DFT results

FeCuSn4 (I4/mcm)
functional: r²SCAN
partial DOS of Fe 3d states at EF per eV and Fe atom: 0.55
partial DOS of Cu 3d states at EF per eV and Cu atom: 0.089
partial DOS of Sn 5s states at EF per eV and Sn atom: 0.044
partial DOS of Sn 5p states at EF per eV and Sn atom: 0.20

LaCoZn₂ (R3m, No. 160)
functional: r²SCAN
lanthanum electric field gradient (Vzz): -5.01 ×10²¹ V/m²
(Vxx − Vyy)/Vzz at the La site: 0.22
magnitude of the La quadrupole coupling constant: 25.0 MHz
highest zero-field quadrupole resonance frequency of the La nuclei: 5.33 MHz
cobalt electric field gradient (Vzz): 4.60 ×10²¹ V/m²
(Vxx − Vyy)/Vzz at the Co site: 0.29